DFT results

Crystal, Symmetry, Case, Functional, "n(1550 nm, HSE06)", Birefringence at 1550 nm from the HSE06 band structure
AsCdPSi, "I212121, #24", wavelength: 1550, DFT-HSE06, 3.06, 0.032
ordered Mg0.5Hg0.5SiP2, "I-4, #82", wavelength: 1550, DFT-HSE06, 2.98, 0.057